DFT results

r2SCAN+U gives Y11BeW12O48 (space group P1) (remark: the magnetic order is undecided) a net magnetization of 0.01 μB/atom. r2SCAN+rVV10 predicts that CuTe (space group P-3m1) has a net magnetization of 0.00 μB/atom.